Simulation summary

r²SCAN gives hexagonal LaRhPb [No. 189] a volume of 24.0 Å³/atom.
r²SCAN+rVV10 gives rhombohedral KTaN₂ [No. 166] a volume of 13.5 Å³/atom.